Calculated properties

crystal; space group; functional; mean atomic volume [Å³ per atom]
PtPbPO6; P312; MACE-MPA-0 (machine-learned potential); 13.2